Computed values

formula; space group; case; theory; remark; result
Ca2Mg5Y; I4/mmm; -; PET-OMAD-S (machine-learned potential); -; "shear modulus (Hill average) 16.19 GPa; Young's modulus (Hill average) 41.37 GPa; elastic constant C11 64.06 GPa; elastic constant C12 1.40 GPa; elastic constant C13 27.56 GPa; elastic constant C33 37.75 GPa"
intermetallic BaCuSn(100) surface; P4/nmm; 11.7 Å thin film; r²SCAN; -; surface energy 0.6 J/m2
HfZr6C2N5; Imm2; -; HSE; -; density of states within about 0.4 eV of the Fermi level 0.233 states/eV per atom
B27-titanium monoboride; -; boron-site aluminum (Al_{B}), 1 of 16 replaced; r²SCAN; -; "lattice constant a 6.168 Å; lattice constant b 3.088 Å; lattice constant c 4.600 Å; mean distance from the doped site to its 2 nearest neighbours 2.091 Å; change in volume per atom 3.379 %"
lanthanum bismuth telluride La4BiTe7; P-4m2; neutral vacancy on the tellurium sublattice (V_{Te}) (site 1 of 5), supercell of 24 atoms; r²SCAN+SOC; -; density of states within about 0.4 eV of the Fermi level 0.244 states/eV per atom
MgZn2S3; Imm2; (010) surface, 5.8 Å film; WC; -; ionization potential 6.4 eV
intermetallic Hf2AgCu; P4mm; silver-site nickel (Ni_{Ag}), 1 of 8 replaced; HSE03; -; density of states within about 0.4 eV of the Fermi level 0.460 states/eV per atom
intermetallic Ir4Ni5; I4/mmm; neutral vacancy on the nickel sublattice (V_{Ni}) (next to 6 Ir and 6 Ni), supercell of 27 atoms; r²SCAN; -; "mean outward shift of the defect site's first shell of neighbours -0.018 Å; largest shift of a host atom 0.036 Å"
Cd6SSe5; P31m; (10-10) surface, 12.8 Å film; HSE12s; -; ionization potential 6.5 eV
Sb6S2Se2Te5; C2/m; -; rVV10; doubtful: the gap is so narrow that the bands may be crossed or inverted; calculated band gap 0.1 eV
Rb4K2AsBi; P3m1; -; GGA-PBEsol; -; volume 44 Å³/atom
CaCu2Zn2; I4/mmm; (100) surface, 6.2 Å film; SevenNet-0 (machine-learned potential); -; surface energy 0.8 J/m2
La2Cu2P3; P-1; Sb substituting for P (8-fold site), 1 in 12; r²SCAN; -; "lattice constant a 4.128 Å; lattice constant b 7.952 Å; lattice constant c 9.480 Å; mean distance from the doped site to its 2 nearest neighbours 2.645 Å; change in volume per atom 2.587 %"
nickel zinc germanide Ni6ZnGe; P4/mmm; -; r²SCAN; -; magnetic moment 0.2 μB/atom
ordered Sn0.2Ge0.6Si0.2; Cm; germanium-site phosphorus (P_{Ge}) (site 1 of 6), 1 of 18 replaced; DFT-LDA; doubtful: it includes the strain energy of another functional's geometry; substitution energy 0.4 eV
intermetallic Hf5Ru4Co(101) surface; P4/mmm; 6.3 Å thin film; HISS; -; density of states within about 0.2 eV of the Fermi level 0.409 states/eV per atom